Simulation summary

Within DFT (PBEsol), Ba₄Pt₄In₂SnPbGe₈ in I4mm is found to have a volume of 23 Å³ per atom.
Within DFT (r2SCAN), neutral antisite Ru on the Ta sublattice (Ru_Ta) (site 4 of 4) in Ta₁₅Ru in Pm3̄m (supercell of 32 atoms) is found to have an average DOS within approximately ±0.4 eV of the Fermi level of 1.047 states/eV per atom.
The (11-20) surface of CrIr in P-6m2 (6.6 Å film) was studied in DFT (PBEsol), where its average DOS within approximately ±0.2 eV of the Fermi level equals 1.103 states/eV per atom.
Within DFT (PBEsol), Hf₃Co₂Au₃ in P6̄2m (remark: without LO-TO splitting) is found to have a highest-frequency Γ mode without LO–TO splitting of 220 cm^-1.